monoclinic MoW$_{3}$GeSi$_{7}$ (space group No. 8)
functional: PBEsol
a-axis lattice constant: 12.45 Å
b lattice parameter: 3.214 Å
c lattice constant: 8.493 Å

orthorhombic titanium platinum silicide TiPtSi (space group No. 62), point defect As$_{Si}$, 12.5% As-doped
functional: r2SCAN
a-axis lattice constant: 6.370 Å
b lattice parameter: 3.806 Å
c lattice constant: 7.373 Å
average nearest-neighbor distance at the 9-coordinate dopant site: 2.630 Å
per-atom volume change ΔV/V$_{0}$: 0.828 %

monoclinic Th$_{3}$B$_{2}$C$_{3}$(110) surface (space group No. 10), film thickness 5.2 Å
functional: r2SCAN
vacuum work function: 2.20 eV

laitakarite (Bi$_{4}$Se$_{3}$) (space group No. 166), point defect Pb$_{Bi}$ (6-fold site), sublattice concentration 1/16
functional: PBE+D3(BJ)
a-axis lattice constant: 4.243 Å
c lattice constant: 40.18 Å
average nearest-neighbor distance at the 6-coordinate dopant site: 3.049 Å
per-atom volume change ΔV/V$_{0}$: 0.129 %

monoclinic diantimony trisulfide (space group No. 12), atomically thin sheet, N = 2 layers
functional: PBE
E$_{vac}$ − E$_{CBM}$: 4.70 eV

rhombohedral InYTeSe(11$\bar{2}$0) surface (space group No. 160), film thickness 6.3 Å
functional: AM05
E$_{vac}$ − E$_{CBM}$: 2.99 eV

Cu2InAlO4 (space group C2/m), (010) surface, 6.1 Å film
functional: PBEsol
specific surface energy: 0.92 J/m2

trigonal ZnHgSSe(11$\bar{2}$0) surface (space group No. 156), film thickness 4.1 Å
functional: PBEsol
VBM depth below vacuum: 5.94 eV

tetragonal calcium manganese silicide CaMnSi(100) surface (space group No. 129), film thickness 9.8 Å
functional: PBE
density of electronic states g(E) within roughly 0.2 eV on either side of the Fermi level: 0.780 states/eV per atom
spin polarization near the Fermi level: -17.82 %
highest spin magnetic moment among all atomic sites: 2.529 μB

trigonal calcium aluminum silicide CaAl$_{2}$Si$_{2}$(11$\bar{2}$0) surface (space group No. 164), film thickness 4.1 Å
functional: MACE-MPA-0 (machine-learned potential)
specific surface energy: 0.92 J/m2

monoclinic cadmium mercury magnesium selenide Cd$_{3}$HgMgSe$_{5}$ (space group No. 8)
functional: PBEsol
formation energy: -0.62 eV atom⁻¹

Sr2RuNbO6 (space group I4/m), (100) surface, 8.4 Å film
functional: PBEsol
density of electronic states g(E) within roughly 0.2 eV on either side of the Fermi level: 0.361 states/eV per atom
spin polarization near the Fermi level: -73.39 %
highest spin magnetic moment among all atomic sites: 0.552 μB

tetragonal ordered Hf$_{0.5}$Ti$_{0.5}$O$_{2}$(100) surface (space group No. 119), film thickness 3.9 Å
functional: PBEsol
VBM depth below vacuum: 7.23 eV

CdCl2-type nickelous chloride, atomically thin sheet, N = 3 layers
functional: PBE+D3(BJ)
net magnetization: 0.67 μB/atom

orthorhombic VTiSrBaO$_{6}$ (space group No. 47)
functional: PBE
theoretical density: 5.659 g/cm3
mean nearest-neighbour (NN) spacing: 2.125 Å
a-axis lattice constant: 3.936 Å
b lattice parameter: 5.594 Å
c lattice constant: 5.594 Å
mean interatomic distance between strontium and its 12 nearest neighbouring atoms: 2.779 Å

cadmium manganese chloride CdMnCl$_{4}$, atomically thin sheet
functional: WC
VBM depth below vacuum: 6.23 eV